Simulation summary

Calculations on the (11-20) surface of Co-Pd-Ni compound CoPdNi4 [No. 156] (5.1 Å thick) with AM05 yield a WF of 4.2 eV.
With GGA-PBEsol, we obtain for the (0001) surface of Mg-Ir-Cu compound Mg4IrCu2 [No. 166] (7.0 Å thick) a WF of 3.3 eV.
Calculations on the (0001) surface of Ir-Al compound IrAl3 [No. 194] (15.5 Å thick) with rMS-RPBEl yield a WF of 3.8 eV.
Calculations on the (100) surface of Co-Ni-Cu compound CoNi2Cu [No. 139] (5.2 Å thick) with PBEsol+SOC yield a WF of 4.9 eV.
Calculations on the (101) surface of W2Co [I4/mcm] (5.5 Å film) with AM05 yield a WF of 4.2 eV.
Calculations on the (001) surface of palladium silver sulfide (Pd3Ag2S) [No. 213] (7.2 Å thick) with r²SCAN yield a WF of 4.8 eV.
Calculations on a (110)-oriented slab of Ir-Zn-Al compound Ir2ZnAl (thickness ~13 Å, Co replacing the outermost Ir atoms) with HISS (remark: doubtful) yield a WF of 4.9 eV.
Calculations on the (0001) surface of Rh [R-3m] (4.4 Å film) with GGA-PBEsol yield a WF of 5.3 eV. In experiments on Rh (Fm-3m), the work function is 4.98 eV (thermionic).
Calculations on the (100) surface of Au-Cu-Sn compound Au2CuSn3 [No. 12] (13.0 Å thick) with HSE yield a WF of 4.6 eV.
Calculations on a (100)-oriented slab of Sr-Pd-Ga compound Sr2Pd2Ga (about 10 Å thick, orientation given in the ordered crystal's axes, with barium in place of the outermost strontium) with GGA-PBEsol yield a WF of 2.3 eV.
Calculations on a (0001)-oriented slab of Rh-Pd compound RhPd (thickness ≈ 9 Å, indexed as {0001} in the underlying hexagonal cell, Li substituted for the outermost Pd) with GGA-PBEsol yield a WF of 3.6 eV.
Calculations on the (100) surface of LaNi2SbN [No. 63] (7.5 Å thick) with r2SCAN+rVV10 yield a WF of 4.0 eV.